Q: What does transition-state theory on r2SCAN+rVV10 give for the reaction Hf(NMe2)4 → Hf(NMe2)3* + NMe2* (Hf(NMe2)4 = tetrakis(dimethylamido)hafnium) on clean (111) surface of iridium (surface cell area 1.02 nm², p = 10 Pa) (remark: this method missed its lab check on sticking probabilities; crowded by its periodic images; the product can fall back, so it assumes a further step that takes 1 s; the saddle may be that of another motion; with estimated vibrations)?
A: The base-10 logarithm of the per-site net rate in s⁻¹ at 150 °C, assuming no competing reactions is -3.0, the base-10 logarithm of the per-site net rate in s⁻¹ at 250 °C, assuming no competing reactions is -2.6, the base-10 logarithm of the per-site net rate in s⁻¹ at 350 °C, assuming no competing reactions is -2.2 and the base-10 logarithm of the per-site net rate in s⁻¹ at 450 °C, assuming no competing reactions is -2.0.